Formula	Space group	System	Functional	Remark	Result	experiment
Ba2 O9 Sr1 Ti3	Amm2	-	mBJ	-	theoretical smallest direct gap 3.242 eV	-
Hf3 Sb2 W3	R32	-	PET-MAD-S 1.6 (machine-learned potential)	without LO-TO splitting	highest zone-center phonon frequency 209 cm-1	-
ordered W0.75Mo0.25S1.75Te0.25	-	2D sheet, ε_biax = +2.4% in plane	HSE06@PBE	-	theoretical smallest direct gap 1.879 eV	-
Co2 O7 Si2	C2/c	-	PBE+U	-	largest spin moment on one atom 3.090 μB	-
Ba1 O3 Ti1	C222_1	-	PBE	-	mean electron effective mass 0.69 m_e	Ba1 O3 Ti1 (P4mm): electron mass 6.5 m_e (n-type)
kagome LuMn6Sn6	-	-	PBE	-	net magnetic moment 1.0 μB/atom	-
Nb1 S1	F-43m	-	WC	-	theoretical band gap 0.0 eV	-
Ge2 Mn1 Ni2	Cmcm	(100)-plane biaxial strain: -2%	PBE	doubtful	volume 14 Å³/atom	-
O2 Sn1	P3_221	-	mBJ	-	theoretical smallest direct gap 3.833 eV	O2 Sn1 (P42/mnm): band gap 3.5 eV (approximate)
Al3 C3 Sc1	P6_3/mmc	uniaxially strained by -1% along [0001]	PBEsol	-	lowest optical phonon at the zone centre (negative if imaginary) 64.25 cm⁻¹	-
Ga1 N1	-	2D sheet	PBE	-	electron affinity 3.1 eV	-
Ge2 Ni3 Pt1 Si2	Pm	uniaxially strained by +0.5% along [010]	PBEsol	-	density of states within about 0.4 eV of the Fermi level 0.301 states/eV per atom; energy relative to the unstrained cell 0.171 meV/atom; uniaxial stress, positive in tension 0.558 GPa	-
TiAl2	Cmmm	-	PW91	-	density of states within about 0.2 eV of the Fermi level 0.449 states/eV per atom	-
B3 AlSb	-	-	r2SCAN+rVV10	-	mean electron effective mass 0.30 m_e	electron mass 0.39 m_e (300 K)
cubic RbCdF3	Pm-3m	+0.75% shear deformation between [001] and [110]	PBE+SOC	doubtful	hole mass (harmonic mean over directions) 1.035 m_e	-
Ba2 O6 Sn1 Zr1	P4/mmm	uniaxial [001] strain of +3%, laterally clamped	PBEsol	-	lowest optical phonon at the zone centre (negative if imaginary) 77.06 cm⁻¹; mean electronic relative permittivity 4.838; long-wavelength refractive index (mean over directions) 2.200; birefringence (extraordinary less ordinary index) 0.010	-
Co3 Fe2 Pt3	P-4m2	+1.5% shear deformation between [001] and [100]	PBEsol	-	mean distance to the nearest neighbour 2.552 Å; shortest distance from Fe to its first shell of neighbours 2.534 Å; longest distance from Fe to its first shell of neighbours 2.690 Å	-
K2Na3Ag3Se4	Cm	+1% biaxial strain in the (001) plane	PET-OMat-S+D3(BJ) (machine-learned potential)	-	energy relative to the unstrained cell 0.792 meV/atom; mean in-plane stress, positive in tension 0.471 GPa	-
Ge1 Si4 Sn1	P3m1	-	PBEsol	-	volume 23 Å³/atom	-
Au1 Li2 Ti1	P4/mmm	-	PET-OMat-S (machine-learned potential)	-	lowest optical phonon at the zone centre (negative if imaginary) 97.91 cm⁻¹	-
B1 Mn6 Mo4 Zr3	P6_3/mmc	-	PBE	-	net magnetic moment 0.9 μB/atom	-
ordered Ti0.25Zr0.75O2	Pmm2	-	LDA	-	density 5.921 g/cm³; mean distance to the nearest neighbour 1.999 Å; lattice constant a 3.514 Å; lattice constant b 7.026 Å; lattice constant c 5.107 Å; mean distance from the Ti site to its 8 nearest neighbours 2.138 Å	-
Ge1 Ni1 Pt3 Si3	Pm	P = 7.5 GPa	LDA+SOC	-	theoretical band gap 0.0 eV	-
Bi1 I1 Te1	-	2D sheet	MACE-MPA-0 (machine-learned potential)	-	lowest optical phonon at the zone centre (negative if imaginary) 64.37 cm⁻¹	-
In1 Ni2 Sb1	Pmn2_1	uniaxially strained by +1.5% along [010]	PBE	-	lattice constant a 3.812 Å; lattice constant b 6.244 Å; lattice constant c 5.724 Å; density 8.629 g/cm³; mean distance to the nearest neighbour 2.585 Å; shortest distance from Ni to its first shell of neighbours 2.524 Å	-
ZrTi7N4	Amm2	-	PBE	-	longest distance from Ti to its first shell of neighbours 2.130 Å	-
Ge1 N4 Si2	Cc	(001)-plane biaxial strain: -1.5%	GFN1-xTB (tight binding)	doubtful	hole mass (harmonic mean over directions) 2.634 m_e	-
beta-Si3N4	P6_3/m	uniaxially strained by -3% along [1-100]	PBE0@PBE	-	theoretical smallest direct gap 6.591 eV	unstrained Si3N4 (c (cubic), Fd-3m): band gap 4.8 eV
Ni5 Ti1	F-43m	at the lattice parameters of ZrNi5	LDA	-	mean distance to the nearest neighbour 2.438 Å; mean distance from the Ti site to its 16 nearest neighbours 2.742 Å	-
SbGaBN3	Cm	-	PBEsol	-	mean distance from the Sb site to its 4 nearest neighbours 2.304 Å	-
Co3 Fe5 Ni1 Pt1	Amm2	-	PET-OMat-S (machine-learned potential)	-	volume 12 Å³/atom	-
ScGa2Y3N6	C2/m	-	r²SCAN	-	hole mass (harmonic mean over directions) 0.495 m_e	-